Computed values

Task: estimate the optB88-vdW//rev-vdW-DF2 result for the reaction CH3CC* → CH2CC* + H* on Al/Ir-terminated IrAl(110) (remark: the same calculation in rev-vdW-DF2 missed its lab check).
Answer: activation barrier relative to the adsorbed reactant 1.07 eV

Q: What does rev-vdW-DF2 give for dissociation of adsorbed HF into F* and H* on Mo(110) at a F precoverage of 10.7 nm⁻² (in-plane cell area 1.12 nm²) (remark: this method missed its lab check on clean surfaces' barriers; an adsorbed state may be short-lived; the layer has a lower arrangement that the search missed; the layer rearranges into a higher form than its reference, and a lower one may exist)?
A: The activation barrier relative to the adsorbed reactant is 0.46 eV.

Q: What does r2SCAN+rVV10//rev-vdW-DF2 give for the reaction AlF2* → AlF* + F* on W(110) (remark: the same calculation in rev-vdW-DF2 missed its lab check)?
A: The activation barrier relative to the adsorbed reactant is 0.55 eV.

Q: What does r2SCAN+rVV10//rev-vdW-DF2 give for CHCN* → CH* + CN* on N/Ti-terminated TiN(100) (remark: the same calculation in rev-vdW-DF2 missed its lab check)?
A: The activation barrier relative to the adsorbed reactant is 2.39 eV.